According to HISS, monoclinic Ga2Mn2Y2B (C2/m) (-0.5% biaxial strain in the (100) plane) (remark: doubtful: it relaxed to a cell whose proportions differ from the given one's by over 8%) has a theoretical electronic band gap of 0.00 eV. According to DSH, ZrSe2O6 (P-3m1) (+3% biaxial strain in the (0001) plane, other dimensions held) has a theoretical electronic band gap of 6.60 eV. At the GW (G₀W₀@r2SCAN) level, monoclinic PbGe4O9 (C2) (+2.4% uniaxial strain along [100]) shows a theoretical electronic band gap of 5.39 eV. At the PBEsol level, rhombohedral ordered Mg0.5Cd0.5S0.5Se0.5 (R3m) shows a theoretical electronic band gap of 1.17 eV. At the mBEEF level, hexagonal Ni3Cu3Mo2 (P-6m2) (+1.2% shear strain between [0001] and [11-20]) shows a theoretical electronic band gap of 0.00 eV. At the HSE06 level, orthorhombic Ga2NiCu3Au2 (Amm2) (on the lattice of Au2Cu3NiSn2) shows a theoretical electronic band gap of 0.00 eV. According to LDA, monoclinic Te2BiAsCl2 (Cm) has a theoretical electronic band gap of 0.81 eV. According to HSE06+D3(BJ), monoclinic C2H4Bi4 (Cc) has a theoretical electronic band gap of 0.90 eV. According to mBJ, cubic BiRhS (P213) (at 3 GPa) has a theoretical electronic band gap of 0.67 eV. According to AM05, MgZn5S6 (C222) has a theoretical electronic band gap of 2.52 eV. At the PBEsol level, tetragonal Cu4KAs3 (P4/mmm) shows a theoretical electronic band gap of 0.00 eV. At the HISS level, AgGaS2 (P3m1) (-3% uniaxial strain along [11-20]) shows a theoretical electronic band gap of 2.08 eV. Experiment gives unstrained AgGaS2 (chalcopyrite, I-42d) a band gap of 2.64 eV (298 K, direct). At the r2SCAN level, Nb4Si2BC (P312) shows a theoretical electronic band gap of 0.00 eV. At the HSE06 level, rhombohedral Mn2Ag2NiO6 (R3) shows a theoretical electronic band gap of 2.84 eV. At the EV93 level, AgHg5Cu (I4mm) shows a theoretical electronic band gap of 0.00 eV. According to LDA, PdO2F (C2221) (+3% biaxial strain in the (010) plane) has a theoretical electronic band gap of 0.00 eV.